{"compound": "AlGe2", "space_group": "Pmma", "method": "r2SCAN", "volume [Å³ per atom]": 21}
{"compound": "NiP2Zr2", "space_group": "P63/mmc", "method": "r2SCAN", "theoretical band gap [eV]": 0.0}
{"compound": "(11-28)-oriented B4NbY surface", "space_group": "P6/mmm", "method": "r2SCAN", "surface energy [J/m²]": 2.3}
{"compound": "double perovskite La2LiNbO6", "method": "r2SCAN", "density [g/cm³]": 6.10, "energy above competing phases [meV/atom]": 5, "cohesive energy [eV/atom]": 6.61}
{"compound": "MoP2Ru", "space_group": "P63/mmc", "method": "r2SCAN", "bulk modulus [GPa]": 228}
{"compound": "InS9", "space_group": "P-3", "method": "r2SCAN", "reflectance at 58.4 nm by TDDFT [%]": 5.9, "reflectance at 30.4 nm by TDDFT [%]": 0.13, "depth of absorption at 58.4 nm by TDDFT [nm]": 18.5, "depth of absorption at 30.4 nm by TDDFT [nm]": 144.3, "depth of absorption at 30.4 nm over that at 58.4 nm": 7.8}
{"compound": "(221)-oriented cubic titanium trialuminide surface", "method": "r2SCAN", "surface energy [J/m²]": 1.4}
{"compound": "NaLuMg2Cd4Te8", "space_group": "P-3m1", "method": "HSE06", "theoretical least direct gap [eV]": 2.00}